magnesium tantalum nitride (MgTa2N4) [I-42d, No. 122]
functional: B3LYP
E_f: -1.21 eV atom⁻¹

scandium gallium oxide (ScGaO3) [P6_3/mmc, No. 194], without spin polarization
functional: r2SCAN meta-GGA
mass per unit volume: 4.92 g/cm3
cohesive energy per atom: 6.04 eV atom⁻¹

BaS3O9 [Imm2, No. 44]
functional: HSE06 hybrid DFT
calculated direct gap Eg^dir: 4.05 eV
mass per unit volume: 2.37 g/cm3
decomposition energy ΔEd (compound minus competing phases): -5 meV atom⁻¹

yttrium ruthenium oxide (Y2RuO6) [C2/c, No. 15]
functional: r2SCAN meta-GGA
E_f: -2.61 eV atom⁻¹

barium lead germanide (BaPbGe) [P2/m, No. 10]
functional: r2SCAN+rVV10
mass per unit volume: 7.09 g/cm3
decomposition energy ΔEd (compound minus competing phases): 53 meV atom⁻¹
cohesive energy per atom: 3.72 eV atom⁻¹
density of states at the Fermi level: 0.03 per eV per atom

tungsten cobalt boride (WCoB) [Pnma, No. 62]
functional: r2SCAN meta-GGA
mass per unit volume: 13.92 g/cm3
decomposition energy ΔEd (compound minus competing phases): -16 meV atom⁻¹
cohesive energy per atom: 6.67 eV atom⁻¹
density of states at the Fermi level: 0.20 per eV per atom
experiment: density = 13.69 g/cm³

In2O [P21/m]
functional: r2SCAN meta-GGA
mean atomic volume: 20.5 A^3/atom

barium mercury tin telluride (BaHgSnTe4) [P4/nbm, No. 125], (210)-oriented surface
functional: r2SCAN+rVV10
surface energy γ: 0.42 J m-2

magnesium tin vanadium oxide (MgSn2VO6) [R-3, No. 148]
functional: r2SCAN+U
calculated direct gap Eg^dir: 0.57 eV

MAX-phase Cr2GaN(10-10) slab
functional: r2SCAN meta-GGA
workfunction: 4.15 eV

lanthanum zinc rhodium selenide (La2ZnRhSe6) [P1, No. 1]
functional: r2SCAN+rVV10
magnetization M: 0.00 μB/atom

CdZnGe2P4 [I-4, No. 82]
functional: HSE06 hybrid DFT
E_f: -0.21 eV atom⁻¹

H6B8O15 [Pc, No. 7]
functional: r2SCAN+rVV10
mass per unit volume: 2.77 g/cm3
decomposition energy ΔEd (compound minus competing phases): 29 meV atom⁻¹
cohesive energy per atom: 5.80 eV atom⁻¹

copper tin telluride (Cu4SnTe4) [P2/m, No. 10]
functional: r2SCAN+rVV10
mean atomic volume: 24.6 A^3/atom

strontium silver niobium oxide (SrAgNbO4) [Cmme, No. 67]
functional: r2SCAN meta-GGA
mass per unit volume: 5.59 g/cm3
decomposition energy ΔEd (compound minus competing phases): 96 meV atom⁻¹
cohesive energy per atom: 5.66 eV atom⁻¹

BaIn2Ge6As2 [R-3m]
functional: r2SCAN meta-GGA
mean atomic volume: 26.1 A^3/atom